DFT results

a-HfO2 with an OH site density of 6.7 sites/nm², reaction [CH3S]* + HfCl4 → Cl* + [CH3S]HfCl3 at a full inhibitor layer of methanethiol (bound by MeSH + OH* → CH3S* + H2O; 3.3 per nm²), in-plane cell area 1.19 nm² by HSE06-D3(BJ)//r2SCAN+rVV10 (remark: not checked against measurements; in the adsorbed product the ligand only bridges to the surface; one patch of a glass that a learned potential made) -> reaction energy before product desorption, relative to the separated reactants -1.37 eV
clean (100) surface of TiN, reaction TiI4 → TiI3* + I* at a full inhibitor layer of aniline (bound by aniline → C6H6N* + ½ H2; 4.5 per nm²), in-plane cell area 1.78 nm² by r2SCAN+rVV10 (remark: not checked against measurements) -> reaction energy before product desorption, relative to the separated reactants 0.47 eV